| Crystal | Space group | Case | Functional | Mean isomer shift against NpAl2 [mm/s] |
|---|---|---|---|---|
| CuMnNp₂O₈ | P1̄ | Mössbauer signal from 237Np nuclei | DFT-r2SCAN | -43 |
| Eu3NpO7 | P-1 | 237Np Mössbauer spectrum | DFT-r2SCAN | -59 |
| BaNp₄O₁₂ | C2/m | Mössbauer signal from 237Np nuclei | DFT-r2SCAN | -45 |
| Np₂S₃ | Pnma | Mössbauer signal from 237Np nuclei | DFT-r2SCAN | 24 |
| LaNp4O12 | P-1 | 237Np Mössbauer spectrum | DFT-r2SCAN | -37 |
| NpZr₃N₆ | R3̄ | Mössbauer signal from 237Np nuclei | DFT-r2SCAN | -57 |
| LiNp₄O₁₂ | P1̄ | Mössbauer signal from 237Np nuclei | DFT-r2SCAN | -49 |
| Pb₂Np₃S₈ | C2/m | Mössbauer signal from 237Np nuclei | r2SCAN+rVV10 | -4 |
| Tl₂HgNp₃O₁₂ | C2/m | Mössbauer signal from 237Np nuclei | DFT-r2SCAN | -72 |
| Tl₂AcNp₃O₁₂ | C2/m | Mössbauer signal from 237Np nuclei | DFT-r2SCAN | -66 |
| TlNpWO₆ | Cm | Mössbauer signal from 237Np nuclei | DFT-r2SCAN | -36 |
| LiCdNp₂O₈ | Cmm2 | Mössbauer signal from 237Np nuclei | DFT-r2SCAN | -64 |
| Tl₂CoNp₃O₁₂ | P1̄ | Mössbauer signal from 237Np nuclei | DFT-r2SCAN | -64 |
| NiNp3O10 | P-1 | 237Np Mössbauer spectrum | DFT-r2SCAN | -52 |
| Rb₄KNp₃O₁₂ | I4/mmm | Mössbauer signal from 237Np nuclei | DFT-r2SCAN | -64 |
| Na₃Np₄O₁₂ | R3̄ | Mössbauer signal from 237Np nuclei | DFT-r2SCAN | -40 |
| NaNp₅S₈ | I4̄ | Mössbauer signal from 237Np nuclei | DFT-r2SCAN | 26 |
| Na₅Np₃O₁₂ | P6̄2m | Mössbauer signal from 237Np nuclei | DFT-r2SCAN | -62 |
| Np3O8 | Cmmm | 237Np Mössbauer spectrum | DFT-r2SCAN | -42 |
| Np₃O₇F | Cmmm | Mössbauer signal from 237Np nuclei | DFT-r2SCAN | -34 |
| CdNp₄O₁₂ | C2/m | Mössbauer signal from 237Np nuclei | DFT-r2SCAN | -48 |
| Ba₂EuNpO₆ | P1̄ | Mössbauer signal from 237Np nuclei | DFT-r2SCAN | -49 |
| Tl₂BaNp₃O₁₂ | C2/m | Mössbauer signal from 237Np nuclei | DFT-r2SCAN | -73 |
| NpF₄ | C2/c | Mössbauer signal from 237Np nuclei | DFT-r2SCAN | -5 |
| Np3Rh4P4 | Immm | 237Np Mössbauer spectrum | DFT-r2SCAN | 7 |
| Rb₃Np₂O₅F₂ | Cmmm | Mössbauer signal from 237Np nuclei | DFT-r2SCAN | -22 |
| Tl₂Np₃TeO₁₂ | P1̄ | Mössbauer signal from 237Np nuclei | DFT-r2SCAN | -40 |